Computed values

Compound	Space group	Case	Method	Remark	Lowest optical phonon at the zone centre (negative if imaginary) [cm⁻¹]
rhombohedral MoCoSi4	R-3m	-	MACE-MPA-0 (machine-learned potential)	-	101.3
RuNi	P4/mmm	+3% uniaxial strain along [100], other dimensions held	PET-OMat-S (machine-learned potential)	-	167.7
zinc-blende InSb	F-43m	+1.5% biaxial strain in the (001) plane	DFT (PBEsol)	-	171.5
monoclinic MgMnSe2	Cm	-	PET-OMat-S+D3(BJ) (machine-learned potential)	-	43.92
orthorhombic ordered Cd0.5Zn0.5F2	Cmmm	-	DFT (PBEsol)	-	38.04
GeSn2N4	P21/m	-	PET-OMat-S (machine-learned potential)	-	-99.65
nickeline (NiAs)	P63/mmc	-1% biaxial strain in the (0001) plane	MACE-MPA-0 (machine-learned potential)	-	101.1
trigonal RbAgI2	P-3m1	3 GPa	WC	-	71.14
rhombohedral CdZnSeTe	R3m	+1.5% [1-100] uniaxial strain	DFT (LDA)	-	38.29
tetragonal Ca4BiI5	I4/mmm	-	PET-OMAD-S+D3(BJ) (machine-learned potential)	-	23.25
orthorhombic Cu2InAlO4	Imm2	-	SevenNet-0+D3(BJ) (machine-learned potential)	-	26.17
trigonal In2GaN2Sb	P3m1	-	SevenNet-l3i5 (machine-learned potential)	-	18.81
tetragonal SnBiSbTe4	I-4m2	-	PET-OMAD-S+D3(BJ) (machine-learned potential)	-	-62.81
InGa4As5	R3m	-	GFN1-xTB (tight binding)	-	22.97
trigonal VTiN2	P-3m1	-	DFT (LDA)	-	250.7
cubic RuNiSi	F-43m	-	SevenNet-l3i5 (machine-learned potential)	-	233.6
cubic LuYOsAu	F-43m	-	DFT (PBE)	-	87.67
cubic antiperovskite Ba3NAs	-	uniaxial strain ∥ [111]: +1%, transverse dimensions constant	DFT (PBEsol)	doubtful: two programs disagree under PBEsol	-221.5
HfSiC2	P3m1	-	PET-MAD-S 1.6 (machine-learned potential)	-	59.06
Al2CS	R3m	-	MACE-MPA-0 (machine-learned potential)	-	146.5
tetragonal FeCo2	I4/mmm	-	CHGNet 0.3.0 (machine-learned potential)	doubtful: it relaxed to a cell whose proportions differ from the given one's by over 8%	126.9
tetragonal Cr2PCl	P-4m2	-	BLYP	-	65.17
orthorhombic TaW2MoP4	Amm2	-	PET-OMat-S (machine-learned potential)	-	97.73
rhombohedral Al2NP	R3m	uniaxial strain ∥ [1-100]: +1.6%, transverse dimensions constant	DFT (r2SCAN)	-	162.1
trigonal AgAlTe2	P-3m1	-1.5% biaxial strain parallel to (0001)	PET-OMat-S (machine-learned potential)	-	48.04
tetragonal TaAs	I4_1md	+3% biaxial strain parallel to (110)	PET-OMat-S (machine-learned potential)	-	113.5
rhombohedral Hg5S2Se2Te	R3m	-	PET-OMat-S (machine-learned potential)	-	17.83
orthorhombic TiMo2NbO8	Pmmm	-	PET-OMat-S (machine-learned potential)	doubtful: it relaxed to a cell whose proportions differ from the given one's by over 8%	-154.0
tetragonal SnSi2Ge3	I-4m2	-	DFT (r2SCAN)	-	68.53
trigonal CdHgSSe	P3m1	-	DFT (PBE)	-	27.58
rhombohedral MgGeN2	R3m	-	DFT (PBEsol)	-	151.0
rhombohedral ordered HgSe0.5Te0.5	R3m	fixed Cd2SeTe cell	DFT (PBEsol)	-	17.34